{"formula": "In2AlPSb2", "sg": "C2/m", "xc": "GGA-PBE", "average Al-site bond length (2 nearest neighbors) [Å]": 2.496}